1. BaHf(PO4)2 (C2/m), interstitial Ba, in the growth that favours it most: r2SCAN with HSE06 band edges (remark: further charges may be stable) formation energy ΔEf with the Fermi level at the center of the bandgap 0.91 eV
2. β-Lu₂Si₂O₇, magnesium-for-lutetium substitution (MgLu), growth conditions most conducive to defect formation: r2SCAN with HSE06 band edges (remark: further charges may be stable) formation energy ΔEf with the Fermi level at the center of the bandgap 0.11 eV
3. cubic La₂O₃ (Ia3̄), calcium-for-lanthanum substitution (CaLa), position 24d, fractional coordinates 0.28, 0, 0.25, growth limit with the lowest E_form for this defect: r2SCAN with HSE06 band edges (remark: further charges may be stable) formation energy ΔEf with the Fermi level at the center of the bandgap 0.12 eV
4. CaFe2O4-type BaLa₂O₄, lanthanum on the barium site (LaBa), growth conditions most conducive to defect formation: r2SCAN with HSE06 band edges (remark: further charges may be stable) formation energy ΔEf with the Fermi level at the center of the bandgap -0.87 eV